Calculated properties

[revTPSS] MnB4 (Immm), +4.5% shear strain between [001] and [100]: N(E) within ~0.2 eV of E_F = 0.128 states/eV per atom, degree of spin polarisation around E_F = -21.79 %, largest local magnetic moment (spin contribution) = 0.603 μ_B